r2SCAN + SOC gives electrons in Cs2PdAs2 (space group Cmcm) (remark: The undoped crystal's own electrons and holes change the coefficient by 10 μV/K or more up to 10¹⁹ per cm³ at 900 K, and the second set's often at heavier doping and lower temperature too. Those values hang on the gap, and on giving electrons and holes the same relaxation time. r2SCAN usually makes a gap too narrow. HSE06 gives these bands a gap of 1.40 eV) an absolute Seebeck coefficient S(T = 300 K) at doping level N = 1e+18 cm⁻³ of -593 μV K⁻¹, an absolute Seebeck coefficient S(T = 300 K) at doping level N = 1e+19 cm⁻³ of -396 μV K⁻¹, an absolute Seebeck coefficient S(T = 300 K) at doping level N = 1e+20 cm⁻³ of -210 μV K⁻¹ and an absolute Seebeck coefficient S(T = 300 K) at doping level N = 1e+21 cm⁻³ of -68 μV K⁻¹. HSE06 + SOC gives positive charge carriers (holes) in AgInGeSe₄ (space group #82) an absolute Seebeck coefficient S(T = 300 K) at doping level N = 1e+18 cm⁻³ of 443 μV K⁻¹, an absolute Seebeck coefficient S(T = 300 K) at doping level N = 1e+19 cm⁻³ of 262 μV K⁻¹, an absolute Seebeck coefficient S(T = 300 K) at doping level N = 1e+20 cm⁻³ of 158 μV K⁻¹ and an absolute Seebeck coefficient S(T = 300 K) at doping level N = 1e+21 cm⁻³ of 107 μV K⁻¹. r2SCAN + SOC predicts that electrons in half-Heusler TiPtGe (space group F-43m) (remark: The undoped crystal's own electrons and holes change the coefficient by 10 μV/K or more up to 10¹⁹ per cm³ at 900 K, and the second set's often at heavier doping and lower temperature too. Those values hang on the gap, and on giving electrons and holes the same relaxation time) has an absolute Seebeck coefficient S(T = 300 K) at doping level N = 1e+18 cm⁻³ of -538 μV K⁻¹, an absolute Seebeck coefficient S(T = 300 K) at doping level N = 1e+19 cm⁻³ of -342 μV K⁻¹, an absolute Seebeck coefficient S(T = 300 K) at doping level N = 1e+20 cm⁻³ of -161 μV K⁻¹ and an absolute Seebeck coefficient S(T = 300 K) at doping level N = 1e+21 cm⁻³ of -62 μV K⁻¹. HSE06 + SOC predicts that holes in Pb2(BO3)Br (space group P321) has an absolute Seebeck coefficient S(T = 300 K) at doping level N = 1e+18 cm⁻³ of 632 μV K⁻¹, an absolute Seebeck coefficient S(T = 300 K) at doping level N = 1e+19 cm⁻³ of 435 μV K⁻¹, an absolute Seebeck coefficient S(T = 300 K) at doping level N = 1e+20 cm⁻³ of 247 μV K⁻¹ and an absolute Seebeck coefficient S(T = 300 K) at doping level N = 1e+21 cm⁻³ of 104 μV K⁻¹. HSE06 + SOC predicts that electrons in Ba2Ca3Bi4 (space group P21/c) has an absolute Seebeck coefficient S(T = 300 K) at doping level N = 1e+18 cm⁻³ of -462 μV K⁻¹, an absolute Seebeck coefficient S(T = 300 K) at doping level N = 1e+19 cm⁻³ of -274 μV K⁻¹, an absolute Seebeck coefficient S(T = 300 K) at doping level N = 1e+20 cm⁻³ of -129 μV K⁻¹ and an absolute Seebeck coefficient S(T = 300 K) at doping level N = 1e+21 cm⁻³ of -63 μV K⁻¹. HSE06 + SOC predicts that n-type carriers in YCuZnAs₂ (space group #156) has an absolute Seebeck coefficient S(T = 300 K) at doping level N = 1e+18 cm⁻³ of -501 μV K⁻¹, an absolute Seebeck coefficient S(T = 300 K) at doping level N = 1e+19 cm⁻³ of -305 μV K⁻¹, an absolute Seebeck coefficient S(T = 300 K) at doping level N = 1e+20 cm⁻³ of -133 μV K⁻¹ and an absolute Seebeck coefficient S(T = 300 K) at doping level N = 1e+21 cm⁻³ of -61 μV K⁻¹. HSE06 + SOC gives positive charge carriers (holes) in Na(C₂H₅O₂N)(NO₃) (space group #9) an absolute Seebeck coefficient S(T = 300 K) at doping level N = 1e+18 cm⁻³ of 683 μV K⁻¹, an absolute Seebeck coefficient S(T = 300 K) at doping level N = 1e+19 cm⁻³ of 485 μV K⁻¹, an absolute Seebeck coefficient S(T = 300 K) at doping level N = 1e+20 cm⁻³ of 287 μV K⁻¹ and an absolute Seebeck coefficient S(T = 300 K) at doping level N = 1e+21 cm⁻³ of 92 μV K⁻¹. HSE06 + SOC gives electrons in K3(B12H12)I (space group R-3m) an absolute Seebeck coefficient S(T = 300 K) at doping level N = 1e+18 cm⁻³ of -385 μV K⁻¹, an absolute Seebeck coefficient S(T = 300 K) at doping level N = 1e+19 cm⁻³ of -196 μV K⁻¹ and an absolute Seebeck coefficient S(T = 300 K) at doping level N = 1e+20 cm⁻³ of -60 μV K⁻¹. HSE06 + SOC predicts that positive charge carriers (holes) in spinel ZnAl₂Se₄ has an absolute Seebeck coefficient S(T = 300 K) at doping level N = 1e+18 cm⁻³ of 673 μV K⁻¹, an absolute Seebeck coefficient S(T = 300 K) at doping level N = 1e+19 cm⁻³ of 475 μV K⁻¹, an absolute Seebeck coefficient S(T = 300 K) at doping level N = 1e+20 cm⁻³ of 279 μV K⁻¹ and an absolute Seebeck coefficient S(T = 300 K) at doping level N = 1e+21 cm⁻³ of 90 μV K⁻¹. r2SCAN + SOC gives n-type carriers in RbGeIO₆ (space group #149) an absolute Seebeck coefficient S(T = 300 K) at doping level N = 1e+18 cm⁻³ of -443 μV K⁻¹, an absolute Seebeck coefficient S(T = 300 K) at doping level N = 1e+19 cm⁻³ of -250 μV K⁻¹, an absolute Seebeck coefficient S(T = 300 K) at doping level N = 1e+20 cm⁻³ of -92 μV K⁻¹ and an absolute Seebeck coefficient S(T = 300 K) at doping level N = 1e+21 cm⁻³ of -25 μV K⁻¹. r2SCAN + SOC predicts that holes in NdZnSbO (space group P4/nmm) (remark: The undoped crystal's own electrons and holes change the coefficient by 10 μV/K or more up to 10¹⁸ per cm³ at 300 K, up to 10¹⁹ at 600 K and up to 10²⁰ at 900 K, and the second set's often at heavier doping and lower temperature too. Those values, of which some even have their sign reversed, hang on the gap, and on giving electrons and holes the same relaxation time. r2SCAN usually makes a gap too narrow. In the DFT code and without spin-orbit coupling, HSE06 gives these bands a gap of 0.83 eV) has an absolute Seebeck coefficient S(T = 300 K) at doping level N = 1e+18 cm⁻³ of 397 μV K⁻¹, an absolute Seebeck coefficient S(T = 300 K) at doping level N = 1e+19 cm⁻³ of 224 μV K⁻¹, an absolute Seebeck coefficient S(T = 300 K) at doping level N = 1e+20 cm⁻³ of 107 μV K⁻¹ and an absolute Seebeck coefficient S(T = 300 K) at doping level N = 1e+21 cm⁻³ of 43 μV K⁻¹. HSE06 + SOC gives positive charge carriers (holes) in MgZnS₂ (space group #31) an absolute Seebeck coefficient S(T = 300 K) at doping level N = 1e+18 cm⁻³ of 570 μV K⁻¹, an absolute Seebeck coefficient S(T = 300 K) at doping level N = 1e+19 cm⁻³ of 375 μV K⁻¹, an absolute Seebeck coefficient S(T = 300 K) at doping level N = 1e+20 cm⁻³ of 197 μV K⁻¹ and an absolute Seebeck coefficient S(T = 300 K) at doping level N = 1e+21 cm⁻³ of 81 μV K⁻¹.